Calculated properties

At the DFT (r2SCAN) level, the recoil ejection of HfF from the surface of F-modified a-HfO$_2$ (O → 2 F, 2.5 per nm²), initially bare (kick along the outward normal to the group HfF as a whole, which has 2 Hf-O and 2 Hf-F bonds to the surface and whose Hf lies 1.83 Å below the highest atom, 1.19 nm² cell at 0 K) (remark: a learned potential made the glass) shows a mean length of its Hf-O bonds to the surface (before the kick) of 1.96 Å, a mean length of its Hf-F bonds to the surface (before the kick) of 2.10 Å, a Hf-F bond length within the group (before the kick) of 1.90 Å, a total Bader charge of the group (before the kick) of 1.97 e, a Bader charge of the kicked Hf (before the kick) of 2.66 e and a mean Bader charge of the F bonded to it (before the kick) of -0.75 e.